Calculated properties

compound	space group	method	remark	formation energy referenced to the Fm-3m phases of LiCl and LiH [meV per atom]
Li4H3Cl	Pm-3m	r2SCAN+rVV10	doubtful: it includes the strain energy of another functional's geometry	129.7